Calculated properties

Task: estimate the PET-OMat-S (machine-learned potential) result for BiSSc in P4/nmm.
Answer: enthalpy of formation -0.9 eV/atom

Task: estimate the PBEsol result for Sr2UMgO6 in Fm-3m.
Answer: D_calc 6.444 g/cm³, avg. NN distance r_NN 2.212 Å, a 8.193 Å and mean bond length between the Mg site and its 6 nearest neighbours 2.039 Å

Task: estimate the PBEsol+D3(BJ) result for GaIn₃S₄ in P3m1.
Answer: conduction-band effective mass 0.15 m_e

Task: estimate the PBEsol result for AuCuO in Cmcm.
Answer: V/N 15 Å³/atom

Task: estimate the PBEsol+DMFT result for CTaTi₂ in P6₃/mmc (P = 5 GPa).
Answer: computed band-gap energy 0.0 eV

Task: estimate the PBEsol result for GeSi₃W₂ in Amm2 (-2.4% strain applied along the [100] axis).
Answer: electronic DOS in a window of about ±0.2 eV centered on the Fermi energy 0.126 states/eV per atom, E_strained − E_unstrained 11.97 meV/atom and uniaxial stress (+ tensile, − compressive) -11.63 GPa

Q: What does PBEsol give for Ba₃Ge₂O₈Sr in Amm2 ([100], [010] shear strain component = +1.5%)?
A: The E_strained − E_unstrained is 0.564 meV/atom and the τ is 0.854 GPa.

Q: What does r²SCAN give for CaAu2GeS2Se2 in P21212?
A: The V/N is 25 Å³/atom.

Task: estimate the HSE06 result for CoFe₂Si in Fm3̄m.
Answer: maximum site-projected spin moment 2.559 μB

Task: estimate the r²SCAN result for CsMg2Be2As3 in Pmmm.
Answer: hole conductivity effective mass (directional harmonic mean) 0.420 m_e

Q: What does BLYP give for Ba₂Nb₅O₉ in P4/mmm ((100) plane strained biaxially by +2.25%, remaining dimensions unchanged)?
A: The electronic DOS in a window of about ±0.4 eV centered on the Fermi energy is 0.215 states/eV per atom.

Q: What does LDA give for C2H5O3Re in P21/c (at 6 GPa)?
A: The computed lowest direct band-gap energy E_dir is 3.223 eV.